Calculated properties

compound	symmetry	case	functional	remark	result
Si(100)-(2×1), with one H on each dimer atom	-	C atom (in C4F5; bonded to 2 F and C; 2.6 Å above the adsorbate-free surface's top heavy atom) of reacted hexafluorobutadiene (split into C4F5 (on Si) and F (on Si)), coverage 0.85 per nm²	r2SCAN ΔSCF on r2SCAN+rVV10 geometries	not checked against measurements; other products may be lower	C 1s chemical shift in the initial-state approximation, referenced to carbon bonded to 2 F and one C in the free C4F6 molecule -0.24 eV
Ir2ZnB2	I4/mmm, #139	r²SCAN geometry	DFT (PBEsol)	-	a-axis ρ₀λ figure of merit in the constant-mean-free-path approximation 25.1 ×10⁻¹⁶ Ω m²; c-axis ρ₀λ figure of merit in the constant-mean-free-path approximation 125 ×10⁻¹⁶ Ω m²; ρ×λ figure of merit (constant mean free path, from the isotropic average of the conductivity tensor) 34.2 ×10⁻¹⁶ Ω m²
Sr3Ge2N2	P21/m, #11	r2SCAN-relaxed structure, b < a < c	r2SCAN + Boltzmann transport with a constant mean free path	this method missed its lab check; so anisotropic that a polycrystal's value can lie far from the mean; numerically unsure, as it hardly conducts in one direction	apparent Hall density at T = 295 K based on the magnitude of the average RH 2.81 ×10²² cm⁻³
bare TiN(100)	-	reaction [C5H4N]* + Ru(dmbd)(CO)3 → [C5H4N]Ru(dmbd)(CO)2* + CO (Ru(dmbd)(CO)3 = tricarbonyl(2,3-dimethylbutadiene)ruthenium) at a full inhibitor layer of pyridine (bound by pyridine → C5H4N* + ½ H2; 4.5 per nm²), 1.78 nm² cell, gas at 10 Pa	transition-state theory on r2SCAN+rVV10	not checked against measurements; a structure isn't fully relaxed; from a constrained structure, not a true saddle; its electronic state is in doubt; with estimated vibrations	base-10 logarithm of the Arrhenius A factor for reaction from the adsorbed precursor state in s⁻¹ at 250 °C 11.1; log10 of the first-order rate constant for reaction of the adsorbed species, in s⁻¹, at 250 °C -47.3
amorphous InGaO_x (In/Ga = 1/5)	-	O atom (bonded to 3 Ga; 3.45 Å from the defect) at interstitial H (charge -1; as H on metal; nearest metals Ga at 1.6 Å, Ga at 2.6 Å, Ga at 3.1 Å, Ga at 3.2 Å and Ga at 3.3 Å)	r2SCAN meta-GGA	such values missed their lab check; a learned potential made the glass; usually not the lowest form at this charge	C_Q (e²qQ/h) of ¹⁷O 5.36 MHz; EFG tensor asymmetry 0.26
gas-phase dissociative ionization e⁻ + Ru(chd)(CO)2 → Ru(CO)2 + chd⁺ + 2 e⁻	-	chd: 1,3-cyclohexadiene	PBE0-D3(BJ)//ωB97X-D3(BJ)	not checked against measurements	thermochemical threshold at 0 K 10.54 eV
amorphous In-Ga-Zn oxide (In:Ga:Zn = 1:2:1)	-	Ga atom (neighbours O at 1.88, 1.88, 1.92, 2.07 and 2.21 Å; nearest metal In at 3.17 Å; 2.52 Å from the defect) at interstitial H (charge 0; as H on metal; nearest metals Zn at 1.7 Å, Ga at 2.5 Å, Ga at 2.8 Å, Ga at 2.9 Å and In at 2.9 Å)	r2SCAN meta-GGA	a learned potential made the glass; this form is never the stable one in HSE06	local s spin magnetization inside the PAW sphere -0.002 electrons; atomic p spin population (PAW sphere) -0.002 electrons; nd↑ − nd↓ in the atom's PAW sphere 0.000 electrons
pair of neutral Ne and Se atoms in vacuum	-	lowest electronic state found, positive when Se carries the partial positive charge	scalar-relativistic r2SCAN	-	dipole moment with the atoms 0.45 Å apart 0.28 D; dipole moment with the atoms 0.5 Å apart 0.19 D; dipole moment with the atoms 0.6 Å apart -4.16 D; dipole moment with the atoms 0.7 Å apart -4.53 D; dipole moment with the atoms 0.8 Å apart -4.67 D; dipole moment with the atoms 0.9 Å apart -4.73 D